ZrNb9 in P4/m, (310) surface by r2SCAN → work function 4.52 eV
MgWC₂ (01-12) surface in R-3m by r2SCAN → work function 4.69 eV
HoV6Sn6 in P6/mmm, (0001) surface by r2SCAN → work function 4.97 eV
HfNb5 in P-3m1, (01-12) surface by r2SCAN+rVV10 → work function 3.70 eV